Computed values

HSEsol predicts that the (001) surface of V2MoO6 (space group P42/mnm) (12.3 Å film) has a calculated bandgap energy of 0.00 eV.

TASK predicts that the MnRu3 (001) surface (space group Pmmn) (9.2 Å film) has a calculated bandgap energy of 0.00 eV.